First-principles data

According to GGA-PBEsol, neutral Li at an interstitial site (Li_i) in GaBP2 (space group Pm) (24-atom simulation cell, with respect to the elemental phases) has a defect formation enthalpy ΔHf of 0.7 eV.
According to MACE-MPA-0 (machine-learned potential), a neutral vacancy on the Pb sublattice (V_Pb) (next to 6 S) in ordered PbS0.75Se0.25 (space group R-3m) (32-atom simulation cell, with respect to the elemental phases) has a defect formation enthalpy ΔHf of 1.7 eV.
According to MACE-MPA-0 (machine-learned potential), a neutral Ga vacancy (site 2 of 3) in Sr2Au3Ga4Bi (space group P-4m2) (30-atom cell, from the pure elements) has a defect formation enthalpy ΔHf of 1.0 eV.
At the GGA-PBEsol level, a neutral vacancy on the Ca sublattice (V_Ca) in Rb2CaMgSb2 (space group P-4m2) (24-atom simulation cell, with respect to the elemental phases) (remark: doubtful) shows a defect formation enthalpy ΔHf of 3.7 eV.
At the GGA-PBEsol level, a neutral vacancy on the I sublattice (V_I) in EuBrI (space group Pnma) (24-atom simulation cell, with respect to the elemental phases) shows a defect formation enthalpy ΔHf of 3.5 eV.
According to PET-OMAD-S (machine-learned potential), a neutral vacancy on the La sublattice (V_La) (next to 3 As, 3 Ge and 8 La) in La10Ge3As3 (space group P31m) (48-atom simulation cell, with respect to the elemental phases) has a defect formation enthalpy ΔHf of 0.8 eV.
At the GGA-PBEsol level, a neutral vacancy on the Ga sublattice (V_Ga) in Mg3GaAlN4 (space group Cc) (36-atom simulation cell, with respect to the elemental phases) shows a defect formation enthalpy ΔHf of 5.3 eV.
According to GGA-PBEsol, a neutral Nb-on-Al antisite defect (Nb_Al) (site 2 of 2) in Nb12Al3Sn (space group Pmmm) (32-atom simulation cell, with respect to the elemental phases) has a defect formation enthalpy ΔHf of 0.2 eV.
At the r2SCAN-L level, a neutral Ag interstitial in Ag4Al3 (space group R3m) (28-atom cell, Al-rich) (remark: doubtful: it includes the strain energy of another functional's geometry) shows a defect formation enthalpy ΔHf of 3.7 eV.
At the MACE-MPA-0 (machine-learned potential) level, a neutral S-on-C antisite defect (S_C) in V2CS2 (space group P-3m1) (35-atom simulation cell, with respect to the elemental phases) (remark: doubtful: it includes the strain energy of another functional's geometry) shows a defect formation enthalpy ΔHf of 0.4 eV.
At the DFT-LDA level, a neutral vacancy on the P sublattice (V_P) (next to 4 Ga) in ordered In0.375Ga0.625P0.25Sb0.75 (space group Pmm2) (32-atom simulation cell, with respect to the elemental phases) (remark: doubtful: it includes the strain energy of another functional's geometry) shows a defect formation enthalpy ΔHf of 2.2 eV.
According to MACE-MPA-0 (machine-learned potential), a neutral vacancy on the Si sublattice (V_Si) in CaFe2Si2 (space group I4/mmm) (25-atom simulation cell, with respect to the elemental phases) has a defect formation enthalpy ΔHf of 3.0 eV.
According to rev-vdW-DF2, a neutral Ta self-interstitial (Ta_i) in TaW3S4Se4 (space group Imm2) (24-atom simulation cell, with respect to the elemental phases) (remark: doubtful: it includes the strain energy of another functional's geometry) has a defect formation enthalpy ΔHf of 1.3 eV.
At the r²SCAN level, a neutral Sb vacancy (site 2 of 4) in Al3PSb2 (space group P3m1) (36-atom cell, from the pure elements) shows a defect formation enthalpy ΔHf of 3.7 eV.
At the GGA-PBEsol level, a neutral vacancy on the Te sublattice (V_Te) (next to 1 Mg and 3 Zn) in ordered Mg0.2Zn0.8S0.6Te0.4 (space group Cm) (30-atom simulation cell, with respect to the elemental phases) shows a defect formation enthalpy ΔHf of 2.4 eV.
At the PET-OMat-S (machine-learned potential) level, a neutral vacancy on the In sublattice (V_In) (11-fold site) in Zr2In9 (space group P-3) (33-site supercell, μ_In at the In-rich limit) shows a defect formation enthalpy ΔHf of 0.5 eV.